formula	symmetry	functional	B$_{0}$ [GPa]
CaTbGe$_{3}$	P2$_{1}$/m, #11	r2SCAN meta-GGA	60
Hf$_{3}$GaC$_{2}$	P$\bar{3}$m1, #164	r2SCAN meta-GGA	167